r2SCAN+rVV10 gives Ca2PtZnGe2 [P-6m2] (remark: the magnetic order is undecided) a maximum atomic magnetic moment μ_max of 0.06 μB, a volume magnetization μ0M of 0.02 T and a magnitude of the spin polarization at the Fermi level of 20 %.

r2SCAN, of the electrons alone, at long wavelengths predicts that Th2(CN2)N2 [P-3m1] has a refractive index n of 2.361 and a n_max − n_min of 0.240.